At the PBE0-D3(BJ)//ωB97X-D3(BJ) level, dissociative ionization of gaseous MnOCl$_{2}$ into MnOCl + Cl⁺ + 2 e⁻ by electron impact (remark: not checked against measurements) shows a thermodynamic energy threshold E$_{thr}$ at 0 K of 15.80 eV.
At the B2GP-PLYP-D3(BJ)//ωB97X-D3(BJ) level, the gas-phase ion-pair formation e⁻ + Ge(NHMe)4 → Ge(NHMe)3⁻ + NHMe⁺ (rearranged) + e⁻ (remark: not checked against measurements) shows a thermodynamic energy threshold E$_{thr}$ at 0 K of 7.84 eV.